First-principles data

Crystal, Case, Theory, Remark, "Vacancy-assisted diffusion activation energy measured from the W self-diffusion value (difference of migration barriers, less the binding to the vacancy) [eV]"
Ag at an W site in a-Ni55W45, averaged over sites, RPBE on r²SCAN geometries, the same calculation in r2SCAN missed its lab check; a learned potential made the glass; only 1 site gave a value; sites were chosen for an easy hop of the host's atom, -0.98
Hf at an W site in a-Ni55W45, averaged over sites, DFT (r2SCAN), this method missed its lab check; a learned potential made the glass; only 1 site gave a value; sites were chosen for an easy hop of the host's atom, -0.97